First-principles data

crystal	symmetry	functional	magnetic moment [μB per atom]
BaCuCrAs2	I-4m2	HSE06 hybrid DFT	0.60